1. orthorhombic ZrV$_3$P$_2$ (Pmn2$_1$), ISPIN = 1: DFT-r2SCAN heat of formation -1.01 eV per atom
2. hexagonal YMnIn (P$\bar{6}$2m): r2SCAN, by a search for non-collinear orders total magnetization from a noncollinear calculation 0.00 μB per formula unit